LN-type ZnTiO3, start: r²SCAN; GW (G0W0@r2SCAN); theoretical Eg 4.88 eV [lab value: ZnTiO3 (R-3): band gap 3.1 eV]
tetragonal Mg2Pd4GeSi in P4/mmm; r2SCAN; volume 14.8 Å3/atom